Computed values

BaNi3Cu2 in #191 by r2SCAN (remark: doubtful: two programs disagree under PBEsol) → product of resistivity and electron mean free path along the c direction 22.45 10⁻¹⁶ Ω m²
NiCo2Si2 in P3m1 by r2SCAN → product of resistivity and electron mean free path along the c direction 17.93 10⁻¹⁶ Ω m²
Ti3C2 in #160 by PBEsol → product of resistivity and electron mean free path along the c direction 33.44 10⁻¹⁶ Ω m²
ZrN in #189 by PBEsol → product of resistivity and electron mean free path along the c direction 7.542 10⁻¹⁶ Ω m²
Ba2N in P4/nmm by PBEsol → product of resistivity and electron mean free path along the c direction 279.7 10⁻¹⁶ Ω m²
PdAuIn4 in #123 by PBEsol → product of resistivity and electron mean free path along the c direction 11.24 10⁻¹⁶ Ω m²
body-centered cubic V, -1.5% uniaxial deformation along [111] by r2SCAN → product of resistivity and electron mean free path along the c direction 3.555 10⁻¹⁶ Ω m², ΔE vs. the undeformed cell 0.699 meV per atom, σ (uniaxial, tension positive) -0.425 GPa
Mg2ScAu in #99 by r2SCAN → product of resistivity and electron mean free path along the c direction 13.63 10⁻¹⁶ Ω m²